α-quartz SiO2 in P3221, Ag on Si's site; DFT-HSE06; off-centre displacement of the Ag atom at charge -1 0.21 Å